r2SCAN gives orthorhombic CuInZr in No. 63 an elastic constant C$_{11}$ of 184 GPa, an elastic constant C$_{12}$ of 96.1 GPa, an elastic constant C$_{13}$ of 69.3 GPa, an elastic constant C$_{22}$ of 151 GPa, an elastic constant C$_{23}$ of 98.2 GPa and an elastic constant C$_{33}$ of 183 GPa.
r2SCAN+rVV10 gives PtSnF6 in C2/m an elastic constant C$_{46}$ of -17.5 GPa.